DFT results

tantalum disilicide (P6222, no. 180), Be dissolved, element-rich limits at μi = μi(pure element) or where a vacancy formation energy reaches zero, other compounds neglected by optB86b-vdW on r2SCAN geometries (remark: the same calculation in r2SCAN missed its lab check) -> activation energy for Si-vacancy-mediated diffusion at equilibrium under Ta-rich conditions, referenced to the most stable site 2.22 eV, activation energy for Si-vacancy-mediated diffusion at equilibrium under Si-rich conditions, referenced to the most stable site 2.90 eV
NbSi2 (P6222), dissolved Ge, rich limits set by the pure elements or spontaneous vacancies, ignoring other compounds by PBEsol on r2SCAN geometries (remark: the same calculation in r2SCAN missed its lab check) -> activation energy for Si-vacancy-mediated diffusion at equilibrium under Nb-rich conditions, referenced to the most stable site 2.45 eV, activation energy for Si-vacancy-mediated diffusion at equilibrium under Si-rich conditions, referenced to the most stable site 3.44 eV
TiSi2 (Cmcm), dissolved In, rich limits set by the pure elements or spontaneous vacancies, ignoring other compounds by DFT-r2SCAN (remark: this method missed its lab check) -> activation energy for Si-vacancy-mediated diffusion at equilibrium under Ti-rich conditions, referenced to the most stable site 0.72 eV, activation energy for Si-vacancy-mediated diffusion at equilibrium under Si-rich conditions, referenced to the most stable site 1.43 eV
nickel disilicide (Fm-3m, no. 225), Be dissolved, element-rich limits at μi = μi(pure element) or where a vacancy formation energy reaches zero, other compounds neglected by RPBE on r2SCAN geometries (remark: the same calculation in r2SCAN missed its lab check; this route is in doubt) -> activation energy for Si-vacancy-mediated diffusion at equilibrium under Ni-rich conditions, referenced to the most stable site 1.62 eV, activation energy for Si-vacancy-mediated diffusion at equilibrium under Si-rich conditions, referenced to the most stable site 2.09 eV
zirconium disilicide (Cmcm, no. 63), Rh dissolved, element-rich limits at μi = μi(pure element) or where a vacancy formation energy reaches zero, other compounds neglected by PBEsol on r2SCAN geometries (remark: the same calculation in r2SCAN missed its lab check) -> activation energy for Si-vacancy-mediated diffusion at equilibrium under Zr-rich conditions, referenced to the most stable site 1.76 eV, activation energy for Si-vacancy-mediated diffusion at equilibrium under Si-rich conditions, referenced to the most stable site 3.79 eV